r²SCAN gives Si: the Si(001) surface with 1 Ge, 1 P and 3 H added, structure e02e2a an E − E_initial of -0.60 eV.